Simulation summary

| formula | symmetry | method | result |
|---|---|---|---|
| BaPtAl | Pnma | r2SCAN | N(EF) including spin-orbit coupling 0.61 per eV per atom |
| CaCu2Sn2 | C2/m | r2SCAN | N(EF) including spin-orbit coupling 0.34 per eV per atom |
| La6PtIn3 | Pnnm | r2SCAN | N(EF) including spin-orbit coupling 0.85 per eV per atom |
| Cu5Au2Zn2 | C2 | r2SCAN | N(EF) including spin-orbit coupling 0.26 per eV per atom |
| Sc3Ni2Au | P4/mmm | r2SCAN | N(EF) including spin-orbit coupling 0.66 per eV per atom |
| LiSr2Pb2 | C2/m | r2SCAN | N(EF) including spin-orbit coupling 0.45 per eV per atom |
| Zr5BiP2 | I4/mcm | r2SCAN | N(EF) including spin-orbit coupling 0.48 per eV per atom |
| KPdNpSe3 | Cmcm | r²SCAN+rVV10 | N(EF) including spin-orbit coupling 0.55 per eV per atom |
| ZrTa2Sn | Cmcm | r2SCAN | N(EF) including spin-orbit coupling 0.61 per eV per atom |
| Hf2TiNiIr2Al3 | Amm2 | r2SCAN | N(EF) including spin-orbit coupling 0.17 per eV per atom; cohesive energy with SOC 5.86 eV atom⁻¹ |
| Mg2Ir2P | P4/mbm | r2SCAN | N(EF) including spin-orbit coupling 0.50 per eV per atom; cohesive energy with SOC 4.39 eV atom⁻¹ |
| IrIn2 | I4/mcm | r2SCAN | N(EF) including spin-orbit coupling 0.46 per eV per atom |
| MnPtSe4 | P2/m | r²SCAN+rVV10 | N(EF) including spin-orbit coupling 0.16 per eV per atom |
| CePt2GaSi | P4/nmm | r2SCAN | N(EF) including spin-orbit coupling 0.65 per eV per atom |
| SrPt8P2 | C2/m | r2SCAN | N(EF) including spin-orbit coupling 0.44 per eV per atom |
| Fe3Co2Ir3 | Pmmm | r2SCAN | N(EF) including spin-orbit coupling 0.60 per eV per atom; cohesive energy with SOC 5.33 eV atom⁻¹ |
| Ni2VTeSe2 | P21/m | r²SCAN+rVV10 | N(EF) including spin-orbit coupling 0.47 per eV per atom |
| CoPdPt4 | P4/mmm | r2SCAN | N(EF) including spin-orbit coupling 1.20 per eV per atom |
| NbVW14 | Cmmm | r2SCAN | N(EF) including spin-orbit coupling 0.34 per eV per atom; cohesive energy with SOC 7.37 eV atom⁻¹ |
| Ni6InSb | Pmm2 | r2SCAN | N(EF) including spin-orbit coupling 0.60 per eV per atom |
| Sc5Co2Te | I4/mcm | r2SCAN | N(EF) including spin-orbit coupling 0.67 per eV per atom |
| Zr2TaFe5B2 | P4/mbm | r2SCAN | N(EF) including spin-orbit coupling 0.38 per eV per atom; cohesive energy with SOC 5.65 eV atom⁻¹ |
| Pd8Al2Te | C2/m | r2SCAN | N(EF) including spin-orbit coupling 0.43 per eV per atom |
| ScHfZrCu | P4mm | r2SCAN | N(EF) including spin-orbit coupling 0.99 per eV per atom; cohesive energy with SOC 4.98 eV atom⁻¹ |